DFT results

| formula | functional | result |
|---|---|---|
| the gas-phase protolysis Si(CH3)3(N(CH3)2) + PH3 → CH3N(CH3)Si(CH3)2PH2 + CH4 | ωB97X-D3(BJ) | Si-P distance (new bond in the first product) 2.26 Å; Si-P Mayer bond order (new bond in the first product) 1.05; Hirshfeld charge on the Si in the first product 0.35 e; H-C distance (new bond in the second product) 1.10 Å; H-C Mayer bond order (new bond in the second product) 1.00 |
| Si(OCH3)4 + PH3 → CH3OSi(OCH3)(PH2)OCH3 + CH3OH (gas-phase protonolysis) | ωB97X-D3(BJ) | Si-P distance (new bond in the first product) 2.23 Å; Si-P Mayer bond order (new bond in the first product) 1.08; Hirshfeld charge on the Si in the first product 0.45 e; H-O distance (new bond in the second product) 0.96 Å; H-O Mayer bond order (new bond in the second product) 0.98 |